DFT results

Compound	Space group	System	Functional	Net spin on all the Al atoms [electrons]	Net spin on all the N atoms [electrons]	Net spin on all the Zn atoms [electrons]
wurtzite AlN	P63mc	Zn on Al's site, charge +1, spin 1, about Cs symmetry	HSE06	0.00	1.90	0.10